Simulation summary

Compound & Case & Functional & Remark & Electrostatic potential step (vacuum above minus below) [mV] & Interlayer shear mode of rigid layers [cm-1] & Interlayer breathing mode of rigid layers [cm-1] \\
\hline
bilayer with SnS2 below and ZrSSe above, AbC AcB stacking, ZrSSe layered Se-Zr-S from the bottom & anion positions in capital letters, lowest plane first, strained to remove the lattice mismatch & rev-vdW-DF2 & not checked against measurements & 141.7 & 15.6 & 33.8 \\